{"compound": "the gas-phase protolysis Cu(acac)2 + N2H4 → Cu(NH2NH)(acac) + Hacac", "system": "Hacac: acetylacetone (enol), acac: acetylacetonate", "method": "ωB97X-D3(BJ)", "ΔS_rxn at 298 K and 1 bar [J/(mol K)]": 45.8, "ΣZPE(products) − ΣZPE(reactants) [kJ/mol]": -4.0}
{"compound": "gas-phase silylation Ru(acac)2(CO)2 + SiH4 → Ru(SiH3)(acac)(CO)2 + Hacac", "system": "Hacac: acetylacetone (enol), acac: acetylacetonate", "method": "ωB97X-D3(BJ)", "ΔS_rxn at 298 K and 1 bar [J/(mol K)]": 58.9, "ΣZPE(products) − ΣZPE(reactants) [kJ/mol]": 9.1}
{"compound": "gas-phase reaction of Pt(CH₃)₂ with CH₄ giving the oxidative-addition product PtH(CH₃)₃", "method": "ωB97X-D3(BJ)", "remark": "a species has a lower, rearranged form", "ΔS_rxn at 298 K and 1 bar [J/(mol K)]": -131.2, "ΣZPE(products) − ΣZPE(reactants) [kJ/mol]": 0.8}
{"compound": "the gas-phase reaction Hf(MeCp)2(CH3)2 + cyclo[CH2SiH2CH2SiH2] → Hf(CH2SiH2CH2SiH2CH3)(MeCp)2(CH3)", "system": "second reactant: a molecular model of a carbosilane ring of two Si; surface modeled: a low-k organosilicate", "method": "ωB97X-D3(BJ)", "ΔS_rxn at 298 K and 1 bar [J/(mol K)]": -171.9, "ΣZPE(products) − ΣZPE(reactants) [kJ/mol]": 8.8}
{"compound": "the gas-phase reaction WF6 + SiH(OSiH3)3 → WHF5 + SiF(OSiH3)3", "system": "second reactant: a molecular model of a hydride; surface modeled: silica", "method": "ωB97X-D3(BJ)", "ΔS_rxn at 298 K and 1 bar [J/(mol K)]": 38.4, "ΣZPE(products) − ΣZPE(reactants) [kJ/mol]": -1.5}
{"compound": "ligand-exchange pathway from BCl₃ + Al(C₂H₅)₃ to BCl₂CH₂CH₃ + Al(C₂H₅)₂Cl in the gas phase", "method": "ωB97X-D3(BJ)", "ΔS_rxn at 298 K and 1 bar [J/(mol K)]": 12.2, "ΣZPE(products) − ΣZPE(reactants) [kJ/mol]": 5.1}
{"compound": "the gas-phase protolysis SiH3N(CH3)2 + HI → SiH3I + HN(CH3)2", "method": "ωB97X-D3(BJ)", "ΔS_rxn at 298 K and 1 bar [J/(mol K)]": 8.5, "ΣZPE(products) − ΣZPE(reactants) [kJ/mol]": 13.6}
{"compound": "ligand-exchange pathway from TiCl₄ + SiH(CH₃)₃ to TiHCl₃ + SiCl(CH₃)₃ in the gas phase", "method": "ωB97X-D3(BJ)", "ΔS_rxn at 298 K and 1 bar [J/(mol K)]": 15.6, "ΣZPE(products) − ΣZPE(reactants) [kJ/mol]": -4.0}
{"compound": "the gas-phase oxidative addition RhCp(CO) + CH3OH → RhH(CH3O)Cp(CO)", "method": "ωB97X-D3(BJ)", "ΔS_rxn at 298 K and 1 bar [J/(mol K)]": -169.9, "ΣZPE(products) − ΣZPE(reactants) [kJ/mol]": 1.5}
{"compound": "protonolysis reaction TiF₄(g) + HI(g) → TiF₃I(g) + HF(g)", "method": "ωB97X-D3(BJ)", "ΔS_rxn at 298 K and 1 bar [J/(mol K)]": 9.2, "ΣZPE(products) − ΣZPE(reactants) [kJ/mol]": 6.4}
{"compound": "gas-phase silylation SiH2Cl2 + SiH2Cl2 → SiH2ClSiHCl2 + HCl", "method": "ωB97X-D3(BJ)", "ΔS_rxn at 298 K and 1 bar [J/(mol K)]": -2.9, "ΣZPE(products) − ΣZPE(reactants) [kJ/mol]": -7.0}
{"compound": "the gas-phase ligand exchange Si(CH3)3(N(CH3)2) + AlCl3 → SiCl(CH3)3 + Al(N(CH3)2)Cl2", "method": "ωB97X-D3(BJ)", "ΔS_rxn at 298 K and 1 bar [J/(mol K)]": -3.8, "ΣZPE(products) − ΣZPE(reactants) [kJ/mol]": 1.2}
{"compound": "gas-phase ligand exchange Pt(MeCp)(CH3)3 + AlCl3 → Pt(CH3)3Cl + Al(MeCp)Cl2", "method": "ωB97X-D3(BJ)", "ΔS_rxn at 298 K and 1 bar [J/(mol K)]": 25.1, "ΣZPE(products) − ΣZPE(reactants) [kJ/mol]": -0.5}
{"compound": "gas-phase oxidative addition Ru(C2H5)Cp(CO) + H2O → RuH(C2H5)Cp(OH)(CO)", "method": "ωB97X-D3(BJ)", "remark": "a species has a lower, rearranged form", "ΔS_rxn at 298 K and 1 bar [J/(mol K)]": -148.0, "ΣZPE(products) − ΣZPE(reactants) [kJ/mol]": 7.7}
{"compound": "gas-phase ligand exchange MoCp2Cl2 + AlH3 → MoHCp2Cl + AlH2Cl", "method": "ωB97X-D3(BJ)", "ΔS_rxn at 298 K and 1 bar [J/(mol K)]": 4.5, "ΣZPE(products) − ΣZPE(reactants) [kJ/mol]": 6.5}
{"compound": "gas-phase oxidative addition Ru(acac)2(CO) + H2 → RuH2(acac)2(CO)", "system": "acac: acetylacetonate", "method": "ωB97X-D3(BJ)", "remark": "a species has a lower, rearranged form", "ΔS_rxn at 298 K and 1 bar [J/(mol K)]": -119.3, "ΣZPE(products) − ΣZPE(reactants) [kJ/mol]": 16.7}